Calculated properties

[HISS] single O vacancy in the near-interface region of an amorphous Al2O3/(-201)-oriented β-Ga2O3 structure, site with 2 Al and 2 Ga neighbors in amorphous Al2O3, 0.7 Å away from interface 2 (remark: one site in one model; shallow levels aren't counted; a lower structure may be missing): stable charge with the Fermi level at the VBM of β-Ga2O3 = 2 e, stable charge with the Fermi level at the CBM of β-Ga2O3 = 0.00 e